Formula, Space group, System, Theory, Remark, Result, measured
(110)-oriented Nb4MoSb4 surface, "I4/m, No. 87", -, RPBE, -, DFT-RPBE adsorption energy E_ads of O -0.585 eV, -
MgBeSe2, "I-42d, No. 122", Bi on the Se site, "the study of a defect (r²SCAN, against HSE06's band edges)", -, defect formation energy at mid-gap under the most favorable growth conditions 2.17 eV, -
SrMg7Cd24Te32, Fmm2, -, HSEsol, -, magnetic moment per atom 0.00 μB/atom, -
antiperovskite Ca3AuN, -, -, HSE06, -, theoretical band-gap energy 0.00 eV, -
CaB2C4, "Amm2, No. 38", -, "the study of doping limits (r²SCAN+rVV10, against HSE06's band edges)", -, "Fermi-level limit for hole doping, measured upward from the top of the valence band 0.28 eV; n-type doping limit (E_CBM − E_F) -1.56 eV", -
SrNiGe2, "Cmcm, No. 63", -, r2SCAN, -, average volume per atom 19.7 Å³/atom, -
(0001)-oriented Sm2Cd7 surface, "P-3m1, No. 164", -, RPBE, relaxed again to a volume 8% larger than its try's, DFT-RPBE adsorption energy E_ads of O 0.10 eV; energy of adsorption of CO (GGA-RPBE) -0.66 eV; ΔE(*O) − ΔE(*CO) (GGA-RPBE) 0.75 eV, -
AgBi3Ta12O36, P1, -, r2SCAN, -, calculated density 8.56 g/cm³; E_compound − E_competing phases 38 meV/atom; cohesive energy 6.68 eV atom⁻¹, -
GdSiCl, "P-3m1, No. 164", -, r²SCAN+rVV10, -, magnetic moment per atom 0.00 μB/atom, -
HfTa2W3N3, Pmmn, -, r2SCAN, -, calculated density 16.52 g/cm³; E_compound − E_competing phases 64 meV/atom; cohesive energy 7.69 eV atom⁻¹; electronic density of states at the Fermi level N(E_F) 0.25 per eV per atom, -
Ba3SrSb2O9, P63/m, -, r2SCAN, -, formation energy -2.54 eV atom⁻¹, -
monoclinic MgWO4, -, -, HSE06, -, theoretical E_g (direct) 5.04 eV; calculated density 6.89 g/cm³; E_compound − E_competing phases -83 meV/atom, "band gap = 4.06 eV (wolframite, direct, optical absorption), density = 6.89 g/cm³"
Ba3Al2O6, "I4/mmm, No. 139", -, r2SCAN, -, compression modulus 112 GPa, -
LiNi6Ga6, "P6/mmm, No. 191", -, r2SCAN, -, compression modulus 140 GPa, -
MgNiSnO4, "P4122, No. 91", -, r2SCAN, -, average volume per atom 11.4 Å³/atom, -
MgCoO2, P4/mmm, -, r²SCAN+U+rVV10, -, calculated density 5.09 g/cm³; E_compound − E_competing phases -1 meV/atom, -
Ti2AlN, "P63/mmc, No. 194", -, r2SCAN, -, calculated density 4.34 g/cm³; E_compound − E_competing phases -41 meV/atom; cohesive energy 5.73 eV atom⁻¹; electronic density of states at the Fermi level N(E_F) 0.46 per eV per atom, density = 4.31 g/cm³ (ceramic)
sodalite-type Cd4Al6O12Te, -, -, HSE06, -, theoretical band-gap energy 3.92 eV, -
(11-20)-oriented Ga(IO3)3 surface, "P63, No. 173", -, r2SCAN, perhaps lowered by a distortion, surface energy γ 0.49 J/m2, -
TlInSe, "P31m, No. 157", -, r²SCAN+rVV10, -, formation energy -0.41 eV atom⁻¹, -
β′-As2Te3, -, start: r²SCAN, GW (G₀W₀@r²SCAN), -, theoretical band-gap energy 0.58 eV, As2Te3 (C2/m): band gap = 1.0 eV (298 K)
(111)-oriented Hf3Ge2 surface, "P4/mbm, No. 127", -, PBEsol, -, surface energy γ 2.08 J/m2, -
Ag2HgGeSeS3, "Cm, No. 8", "neutral vacancy on the Ag sublattice, Ag-rich conditions", r2SCAN, -, ΔE_f 0.67 eV, -
(130)-oriented YPdAg surface, "Cmcm, No. 63", -, RPBE, -, DFT-RPBE adsorption energy E_ads of H -0.27 eV; DFT-RPBE adsorption energy E_ads of S -2.035 eV; RPBE adsorption energy difference E_ads(H) − E_ads(S) 1.76 eV, -